Simulation summary

Q: What does binary-encounter-Bethe (BEB) theory on G0W0 levels//ωB97X-D3(BJ) give for gaseous InMe2(OiPr) (name: isopropoxodimethylindium) (remark: not checked against measurements)?
A: The total EI cross section (10 eV) is 0.171 Å², the total EI cross section (12 eV) is 0.906 Å², the total EI cross section (15 eV) is 3.04 Å², the total EI cross section (20 eV) is 7.90 Å², the total EI cross section (30 eV) is 14.8 Å² and the total EI cross section (50 eV) is 20.6 Å².

Q: What does HSE06 band edges on the r²SCAN+rVV10 line-up give for a shorted parallel-plate capacitor made of (0001)-oriented WZ Zn0.67Mg0.33O and (111)-oriented, vanadium-terminated VN electrodes (8 cation planes thick, ordered alloy with zigzag chains of the rarer cation, rock-salt VN strained to fit the film, single domain) (remark: this method missed its lab check; an electrode reconstructed; an interface reacted; carriers spilled into the film in r2SCAN+rVV10, so barriers and fields reflect a pinned band edge, not the interface)?
A: The electron injection barrier at the electrode from which the polarization points away is -0.86 eV, the conduction-band offset from the electrode Fermi level (P toward the interface) is 0.94 eV, the depth of the valence-band maximum below the electrode Fermi level (P away from the interface) is 4.28 eV and the p-type SBH (polarization into the interface) is 2.48 eV.

Q: What does optB88-vdW//rev-vdW-DF2 give for the reaction Mo(N(CH3)2)4* → Mo(CH3NCH2)(N(CH3)2)3* + H* on Si-terminated tetragonal MoSi2(112) precovered with 4.8 CH3 per nm² (1.65 nm² cell) (remark: the same calculation in rev-vdW-DF2 missed its lab check on clean surfaces' barriers; the barrier may be too high, as the path starts above the reactants' lowest state)?
A: The ETS − EIS, with the adsorbed reactant as initial state is 2.05 eV and the ETS relative to the gas-phase reactant is 1.03 eV.

Q: What does ωB97X-D3(BJ) give for the transition state for the protolysis reaction IrCl3 + HN(CH3)2 → Ir(N(CH3)2)Cl2 + HCl in the gas phase (singlet path)?
A: The absolute frequency of the imaginary mode is 180 cm^-1 and the Hirshfeld fragment charge (first reactant) is -0.11 e.

Q: What does PBEsol on r²SCAN geometries give for a recoiling P atom in GaP (F-43m) (bonded to 4 Ga, 144-atom cell at 0 K, kicked about 3° off [-1-1-1], 3° from pointing at a bonded neighbour, on a line that passes 0.1 Å from the Ga atom 2.4 Å ahead, one trajectory after a recoil of 14.3 eV) (remark: not checked against measurements; the pseudopotentials are a few % off in the closest collision)?
A: The highest potential energy of any trajectory frame, referenced to the ideal crystal is 10.41 eV.

Task: estimate the HISS result for a W vacancy (VW) in 2H-tungsten diselenide (net spin 2 μB at charge 0 and 3 μB at charge -1, in a metastable form at charge 0) (remark: the spin is unsure; such values missed their lab check).
Answer: Franck–Condon shift dFC in charge state 0, from the geometry of charge state -1 0.09 eV, Huang-Rhys parameter for charge state 0, from the relaxed geometry of charge state -1 8.1, ħΩ (charge 0, 0/-1 configuration coordinate) 11 meV, Franck–Condon shift dFC in charge state -1, from the geometry of charge state 0 0.08 eV, Huang-Rhys parameter for charge state -1, from the relaxed geometry of charge state 0 7.1 and ħΩ (charge -1, 0/-1 configuration coordinate) 11 meV

Task: estimate the HSE06 on r²SCAN geometries result for a Zn atom (bonded to 4 O; to 5 O without the defect; 3.57 Å from the defect) at interstitial H (charge -1; as H on metal; nearest metals Zn at 1.7 Å, Zn at 1.7 Å, Zn at 1.9 Å, Zn at 3.1 Å and Zn at 3.2 Å) in In-Zn-O in the amorphous phase (In:Zn at. ratio 1:5) (remark: such values missed their lab check; a learned potential made the glass; usually not the lowest form at this charge).
Answer: electric quadrupole interaction constant C_Q(⁶⁷Zn) -22.7 MHz

Q: What does DFT (r2SCAN) give for the Li-S pair (LiGa–SN) in wurtzite gallium(III) nitride (No. 186) (net spin 1 μB at charge 0 and 0 μB at charge -1) (remark: from an extrapolated curve; such values missed their lab check)?
A: The Franck–Condon shift dFC in charge state 0, from the geometry of charge state -1 is 0.29 eV and the Huang-Rhys parameter for charge state 0, from the relaxed geometry of charge state -1 is 7.4.

Task: estimate the hybrid DFT (HSE06) result for a vacancy of Sn beside an adatom of H in free-standing monolayer 1T-SnS2 (remark: such values missed their lab check).
Answer: (1+/0) CTL above the VBM 1.76 eV, (1+/0) CTL below the CBM 0.76 eV, vacuum-aligned ε(+1/0) -5.68 eV, (0/1−) CTL above the VBM 1.81 eV, (0/1−) CTL below the CBM 0.71 eV and vacuum-aligned ε(0/-1) -5.63 eV

Task: estimate the DFT (r2SCAN) result for the Ca-Ta pair (CaZr–TaZr) in m-zirconium oxide (charge -1) (remark: such values missed their lab check, which had only other elements).
Answer: initial-state Zr 3d BE shift vs. pristine bulk (one atom, 2.8 Å from defect center) -0.19 eV, initial-state Zr 3d BE shift vs. pristine bulk (one atom, 4.2 Å from defect center) -0.36 eV and initial-state Zr 3d BE shift vs. pristine bulk (one atom, 4.9 Å from defect center) -0.31 eV

Task: estimate the HISS result for interstitial H near the interface of Al2O3 on cation-terminated In0.5Ga0.5As(001) (0.1 Å into the amorphous Al2O3 from interface 1, the upper cation-terminated (001) face of In0.5Ga0.5As against Al2O3, bonded to 1 O at charge +1, bonded to 1 O at charge -1) (remark: one site in one model; the H stays a proton, with its electrons on the stack's own atoms; its depth differs with its charge; the same calculation in HSE06 missed its lab check).
Answer: defect effective U parameter centered on charge state 0 -0.51 eV

Q: What does HSE06 on r²SCAN geometries give for an O atom (bonded to 1 Ga and 3 Zn; 3.12 Å from the defect) at an O vacancy holding one H (charge +1; as H on metal; the missing O was bonded to 4 Zn; nearest metals Zn at 2.0 Å, Zn at 2.0 Å, Zn at 2.9 Å, Zn at 2.9 Å and Zn at 3.3 Å) in amorphous multicomponent oxide with In, Ga and Zn cations in a mole ratio of 1:3:6 (remark: such values missed their lab check; a learned potential made the glass)?
A: The ¹⁷O quadrupole coupling constant (C_Q) is -2.06 MHz.